First-principles data

1. AlScCTe (space group #33): DFT-r2SCAN compression modulus 70 GPa